4Hc-TaSe2 in P63mc, sheet, 2 layers
functional: PBE+D3(BJ)
nearest-neighbor distance averaged over all atoms: 2.596 Å
separation of the outermost nuclei along the surface normal: 9.570 Å
average spacing between adjacent layers: 6.197 Å

boron nitride in P-6m2, two-dimensional crystal, number of layers: 2
functional: PBEsol
remark: doubtful
EA: 1.57 eV
experiment: BN (cubic, F-43m): electron affinity -0.3 eV

SnFe3 in Fm-3m, (110) surface, 4.2 Å thick film
functional: RPBE
electron work function: 4.09 eV

half-Heusler ScPdSb in F-43m, (110) surface, 4.4 Å film
functional: PBEsol
surface energy: 1.32 J m-2

NiRuSi4 in R-3m, (11-20) surface, 7.7 Å thick film
functional: PBEsol
electron work function: 4.84 eV

Sn3Hg in P63/mmc, (0001) surface, 8.2 Å thick film
functional: PBE
calculated Eg: 0.00 eV

Ge2Sb2Te5 in Cm, Bi substituting for Ge (site 2 of 2), 1 in 8
functional: PBEsol
lattice parameter a: 13.36 Å
unit-cell parameter b: 6.074 Å
unit cell dimension c: 9.438 Å
mean dopant-site bond length (CN = 6): 3.111 Å
volume change per atom: 1.195 %

B20 cobalt monosilicide in P213, Fe on the Co site, with 25% iron
functional: r²SCAN
total magnetic moment per cell: 3 μ_B
highest spin moment of any atom: 1.265 μ_B

HgNa in Cmcm
functional: SevenNet-0 (machine-learned potential)
remark: doubtful
formation enthalpy: -0.28 eV per atom
experiment: formation enthalpy -11 kcal/mol

wurtzite carborundum, N on the C site, 1/18 substitution
functional: TPSS
remark: doubtful
total magnetic moment per cell: 0.246 μ_B
highest spin moment of any atom: 0.006 μ_B

anatase hafnium(IV) oxide, (001) surface, 10.6 Å thick film
functional: PBE
EA: 2.24 eV
experiment: HfO2 (phase not stated): electron affinity 2.5 eV

PbSi2 in P3m1
functional: rev-vdW-DF2
density of states N(E) averaged over approximately EF ± 0.2 eV: 0.103 states/eV per atom

LiH2N in C2, Cd on the Li site (4-fold site), 1/8 substitution
functional: LDA
remark: doubtful: it includes the strain energy of another functional's geometry
substitutional energy: 3.46 eV

SnZn3MgSiO8 in R3m
functional: r2SCAN+D3(BJ)-ATM
atomic volume: 10.5 Å3/atom

body-centered cubic strontium
functional: PBEsol
Voigt-Reuss-Hill Poisson ratio ν_VRH: 0.267
experiment: Sr (fcc, Fm-3m): Poisson's ratio 0.28 (polycrystal)

rock-salt zirconium(III) nitride in Fm-3m, (001) surface, 6.9 Å thick film
functional: optB88-vdW
remark: doubtful: it includes the strain energy of another functional's geometry
surface energy: 1.73 J m-2